Simulation summary

With HSE, we obtain for the C$_{O}$–Ba$_{Hf}$ pair in baddeleyite-type HfO$_{2}$ (charge +1, spin 1/2, on the O site with 3 Hf at a mean 2.08 Å, about C1 symmetry, nucleus: Hf with 6 O at 2.07 to 2.22 Å and 1 C at 2.37 Å, 2.37 Å from the atom with the most spin) (remark: this charge is never the stable one; the isotropic part lacks core polarization) a ¹⁷⁷Hf Fermi contact hyperfine interaction of -15.2 MHz and a ¹⁷⁷Hf anisotropic hyperfine parameter b (A∥ = a + 2b) of 1.82 MHz. Calculations on oxygen interstitial near the interface between orthorhombic Hf$_{0.5}$Zr$_{0.5}$O$_{2}$(100) and amorphous SiO$_{2}$ (depth 1.2 Å in amorphous SiO$_{2}$ measured from interface 1, bonds to 1 O and 1 Si in the +2 charge state and to 1 Hf and 1 Si in the -2 state) with TASK (remark: one site in one model; not converged with the cell's size; the same calculation in HSE06 missed its lab check) yield an effective Hubbard correlation energy U of the defect at charge -1 of -0.08 eV. Calculations on iron on the aluminum site at the undissociated basal-plane screw dislocation in AlN in P6$_{3}$mc, No. 186 (Burgers vector 1/3⟨11-20⟩, line along ⟨11-20⟩, core structure: shuffle set, in the middle of a six-membered ring, one defect per 12.4 Å of line) with HSE06 on r2SCAN geometries (remark: not checked against measurements) yield a thermodynamically stable defect charge state at the core, midgap Fermi level of -1 e, an equilibrium charge state q in the bulk for E$_{F}$ = E$_{VBM}$ + E$_{g}$/2 of 0.00 e, a core-site defect level (+1/0) above bulk E$_{v}$ of 0.90 eV, a core-site defect level (0/-1) above bulk E$_{v}$ of 2.64 eV, a core-site defect level (-1/-2) above bulk E$_{v}$ of 5.19 eV and a (+1/0) transition level above the bulk valence band maximum for the defect in bulk material of 0.42 eV. With ωB97M-V with measured sublimation enthalpies, we obtain for the reaction Cu(hfac)2(g) + 2 AlH3(N(CH3)3)(g) → Cu(s) + 2 AlH2(hfac)(g) + 2 N(CH3)3(g) + H2(g) (hfac: hexafluoroacetylacetonate) (remark: this method missed its lab check) a ΔH$_{rxn}$(298 K) of -2.73 eV. Calculations on an O atom (bonded to 1 H at 0.98 Å and 2 Al at 1.86 to 1.93 Å; bonded to the added H; 2.3 Å into the amorphous Al2O3 from the interface) at an O vacancy with added 2 H (charge +2; 1.0 Å into the amorphous Al2O3 from the interface) in a stack of Al$_{2}$O$_{3}$/Si(001) with PBEsol ΔSCF on HSE06 geometries (remark: atoms' shifts narrowly missed their lab check; one small model of the interface; includes a wider rearrangement of the stack; the passivant doesn't stay bonded at the defect) yield an O 1s chemical shift relative to the same atom in the absence of the defect of 2.31 eV, an initial-state component of the O 1s CLS vs. the same atom in the defect-free cell of 2.07 eV and a core-hole screening contribution to the O 1s shift with respect to the same atom in the absence of the defect of 0.24 eV. With ωB97M-V/SMD//B3LYP-D4, we obtain for the transition state in the aqueous cleavage of the W-N bond of WO2(OH)-NHWO2OH (a cluster model of the oxidised surface of a nitride of W) by OH⁻ (3 further explicit waters, etchant at 1 mol/L, hydrolysis; at this point: W-N breaks) an IAO charge on the central W atom of 2.07 e and an IAO charge on the leaving N of -0.95 e. With RPBE//rev-vdW-DF2, we obtain for the reaction CH2CNHCH2* → CH2CNHCH* + H* on Ni(111) an activation energy (E$_{a}$) relative to the adsorbed reactant state of 0.62 eV. Calculations on a Zn atom (bonded to 4 O; 2.04 Å from the defect) at an O vacancy with one H 3.5 Å away (charge -1; as H on metal; the missing O was bonded to 1 Ga and 3 Zn; the metals nearest to the vacant site are Zn at 1.5 Å, Ga at 1.7 Å, Zn at 2.0 Å, In at 3.3 Å and Ga at 3.5 Å) in amorphous In-Ga-Zn oxide (In:Ga:Zn = 3:2:1) with r²SCAN (remark: not checked against measurements; a learned potential made the glass; metals trap two of the electrons, and in HSE06 such forms are almost never as stable as charge +1; without the cell's charged background, about 0.2 eV higher per unit of positive charge; with the core hole its sign may differ) yield an initial-state ΔBE(Zn 1s) vs. the Zn mean in the defect-free film of 0.18 eV and an initial-state Zn 1s core-level shift (CLS) from the same atom's binding energy in the pristine structure of 0.51 eV. With LC-ωPBE-D3(BJ)/SMD//B3LYP-D4, we obtain for the aqueous reaction HF + Si(OH)2(CH2OH)(OSiH3) → SiF(OH)2(CH2OH) + SiH3(OH) (undissociated molecules at 1 mol/L in pure water, no explicit solvent) (remark: checked against only a few measurements; the continuum hydrates HF too weakly) a free-energy change ΔG from reactants to products at 25 °C of -28.5 kJ/mol. With RPBE//rev-vdW-DF2, we obtain for SiH$_{4}$_ads + Cl_ads → SiH$_{3}$_ads + HCl_ads on the Si-terminated tetragonal MoSi$_{2}$(112) surface pre-covered by 8.1 chlorine atoms per square nanometre (slab area 1.24 × 10⁻¹⁴ cm² per cell) (remark: the layer has a lower arrangement that the search missed; the barrier may be too high, as the path starts above the reactants' lowest state; the surface itself rearranges; the layer rearranges into a higher form than its reference, and a lower one may exist; may include a further rebuilding of the surface) a difference in gas-referenced transition-state energy between the covered and clean surfaces (covered − clean) of 2.56 eV. With rev-vdW-DF2, we obtain for a bilayer of α-In2Se3-type In2Te3 (fourfold side down) sliding from AbBcA BcCaB to AbBcA CaAbC stacking (stacking sequence read from the bottom up, capital letters denote anions) (remark: not checked against measurements; rough, as the gap is nearly or fully closed; a layer's own planes slip at some shifts, so it may keep its form only by symmetry; sensitive to the choice of valence shells) an interlayer binding energy (in AbBcA BcCaB stacking) of 18.04 meV/Å² and a peak interlayer shear stress (out of AbBcA BcCaB stacking) of 490 MPa. With rev-vdW-DF2//r2SCAN+rVV10, we obtain for the removal of one surface atom as Ru(g) on S-covered Ru(10$\bar{1}$0) at a coverage of 8.7 S atoms/nm², starting from the clean surface (periodic surface cell, 0.92 nm² in area) (remark: not checked against measurements; an upper bound; r2SCAN+rVV10's magnetism here may be an artefact) a lowest removal energy found among the sites, with any ligands supplied by the surface of 9.20 eV. Calculations on an O atom (bonded to 3 In and 1 Ga; 3.29 Å from the defect) at an O vacancy (charge +2; the missing O was bonded to 2 In and 1 Zn; nearest metals In at 1.7 Å, In at 2.4 Å, Zn at 2.8 Å, Ga at 3.1 Å and Zn at 3.5 Å) in amorphous phase of In-Ga-Zn-O with 2:1:2 cation stoichiometry with r²SCAN (remark: such values missed their lab check; a learned potential made the glass) yield a ¹⁷O quadrupolar coupling constant C_Q of 0.99 MHz and an asymmetry parameter η of the electric field gradient tensor of 0.88. Calculations on the elementary step HfF$_{4}$* + H* → HfF$_{3}$* + HF* on Hf/N-terminated HfN(100) with rev-vdW-DF2 (remark: this method missed its lab check; a lower path, on which other bonds change too, may exist; freeing the products takes more than this barrier; a lower minimum lies just before the saddle; only an estimate, as no saddle converged; a reactant or product has no intact minimum) yield an E$_{TS}$ − E$_{IS}$, with the reactants adsorbed separately as the initial state of 2.67 eV. With r2SCAN+rVV10, we obtain for 1L SnSiSeTe (SnS-type, top Si/Se, bottom Sn/Te) (coherent polarization switching at fixed lattice, s = path length over all atoms) (remark: not checked against measurements) a polar displacement of the metal atoms along the armchair direction at s = 1.87 Å of -0.49 Å, a polar displacement of the metal atoms along the armchair direction at s = 2.13 Å of -0.60 Å and a polar displacement of the metal atoms along the armchair direction at s = 2.4 Å of -0.67 Å. With r2SCAN with HSE06 band edges, we obtain for the point defect Ag$_{i}$ in alpha-AlF$_{3}$ (remark: a lower state may be missing; less sure for a partly filled d or f shell; an unsure finite-size correction; the carriers may be the host's own; a charge may not be stable; the host's gap may be too narrow) a (2+/+) defect level above the top of the valence band of 1.32 eV and a (2+/+) defect level below the bottom of the conduction band of 9.19 eV.